Calculated properties

Q: What does RPBE on r2SCAN geometries give for amorphous Cu50Ta50 with one Ta atom replaced by Re (mean over sites) (remark: not checked against measurements; a learned potential made the glass; only 1 site gave a value; sites were chosen for an easy hop of the host's atom)?
A: The binding energy to a neighbouring Ta vacancy (positive if they attract) is -0.53 eV and the barrier to hop into a neighbouring Ta vacancy is 1.48 eV.

Task: estimate the RPBE on r2SCAN geometries result for amorphous Ta4N5 with one Ta atom replaced by Cu (mean over sites) (remark: not checked against measurements; a learned potential made the glass; some hops differ from the host atom's; only 1 site gave a value; sites were chosen for an easy hop of the host's atom).
Answer: binding energy to a neighbouring Ta vacancy (positive if they attract) -0.77 eV

Task: estimate the r²SCAN result for amorphous Ta40W35Si25 with one Ta atom replaced by Be (mean over sites) (remark: not checked against measurements; a learned potential made the glass; only 2 sites gave a value; sites were chosen for an easy hop of the host's atom).
Answer: binding energy to a neighbouring Ta vacancy (positive if they attract) -0.13 eV, barrier to hop into a neighbouring Ta vacancy 0.26 eV and activation energy of the vacancy hop relative to Ta's own (barrier difference less binding) -0.55 eV

Task: estimate the PBEsol on r2SCAN geometries result for Pt on Ta's site in amorphous TaN (mean over sites) (remark: not checked against measurements; a learned potential made the glass; some hops don't start from their lowest state; only 2 sites gave a value; sites were chosen for an easy hop of the host's atom).
Answer: binding energy to a neighbouring Ta vacancy (positive if they attract) -0.04 eV